Crystal  Symmetry  System  Method  Remark  Result
RhSeI  P21/m  freestanding sheet, 2 layers  DFT (LDA)  -  cleavage energy 0.16 J/m²
In4P2AsSb  P-4m2  tellurium incorporated on the antimony sublattice, 1 in 4  DFT (LDA)  -  calculated HOMO-LUMO energy gap ΔE_HL 0.000 eV
Ba4AgIn  P4/mmm  lead incorporated on the silver sublattice, 1 in 4  PBEsol+D3(BJ)  -  DOS near E_F (about ±0.4 eV) 0.953 states/eV per atom
LaYCu2O2Te2  P4mm  neutral missing oxygen atom, 32-atom cell, from the pure elements  MACE-MPA-0+D3(BJ) (machine-learned potential)  -  formation energy E_f 5.71 eV
L12 Fe3Ge  -  niobium incorporated on the iron sublattice, 1 in 24  r2SCAN+rVV10  -  DOS near E_F (about ±0.4 eV) 0.445 states/eV per atom; spin polarization near the Fermi level -10.21 %; total magnetization of the cell 59.85 μ_B; largest on-site spin moment 2.830 μ_B
NbMo  P4/nmm  (100)-oriented surface, 4.5 Å film  vdW-DF3-opt2  -  DOS near E_F (about ±0.2 eV) 1.127 states/eV per atom
double perovskite In2MnNiO6  -  (010)-oriented surface, 5.3 Å film  PBEsol+U  -  EA 5.19 eV
ordered Mg0.5Zn0.5Rh  P4/mmm  -  DFT (r2SCAN)  -  a 4.271 Å; unit cell dimension c 3.049 Å
ZrTiV2N4  R3m  nickel incorporated on the vanadium sublattice (site 1 of 4), 25% Ni  DFT (LDA)  -  DOS near E_F (about ±0.4 eV) 0.601 states/eV per atom; spin polarization near the Fermi level -6.51 %; total magnetization of the cell 1.039 μ_B; largest on-site spin moment 0.832 μ_B
Ga6AlInAs6Sb2  Pm  -  AM05  doubtful: it includes the strain energy of another functional's geometry  enthalpy of formation -0.26 eV per atom
Cd5OS4  I-4m2  -  hybrid DFT (HSE06)  -  a 4.082 Å; unit cell dimension c 27.91 Å; density 5.043 g/cc; mean nearest-neighbour distance 2.451 Å; shortest interatomic distance d_min 2.257 Å
TaMo4S6Se4  Cm  iodine incorporated on the selenium sublattice (site 2 of 4), 1 in 8  rev-vdW-DF2  doubtful: it includes the strain energy of another functional's geometry  substitution energy E_sub 0.57 eV
Sn2S3Te  C2/m  sheet, 2 layers  HSE03  -  ionization potential 6.25 eV
HMnCl3  -  indium incorporated on the manganese sublattice in a sheet, 1 in 6  r2SCAN+rVV10  not the ground state  EA 4.90 eV
Mg2Ga  P-62m  (10-10)-oriented surface, 13.4 Å film  r2SCAN+SOC  -  workfunction 3.92 eV
Sc4Ti4SiGe3  I4mm  -  DFT (r2SCAN)  -  enthalpy of formation -0.79 eV per atom